{"formula": "thallium cadmium tin oxide (Tl2CdSnO6)", "sg": "R3", "xc": "r2SCAN meta-GGA", "n-type DOS effective mass [m₀]": 0.13, "conduction-band effective DOS at 300 K [per cm³]": 1.2e+18, "ΔE to next CB [eV]": 3.65, "m_h [m₀]": 3.3, "density-of-states mass m_d* for holes [m₀]": 5.1, "effective density of states at the valence band edge at 300 K [per cm³]": 2.9e+20}
{"formula": "Zr2B3", "sg": "Cmcm", "xc": "r2SCAN meta-GGA", "bulk modulus B [GPa]": 208}